Simulation summary

Task: estimate the BSE on r2SCAN result for BeIn2S4 (I-42m).
Answer: Be K-edge XLD 8.36 Mb and energy of the first Be K-edge peak below the conduction band minimum (BSE) -2.0 eV

Task: estimate the HSE06 result for La3InTe6 (Cmc21).
Answer: theoretical Eg (direct) 1.70 eV and theoretical SOC-corrected band gap 1.35 eV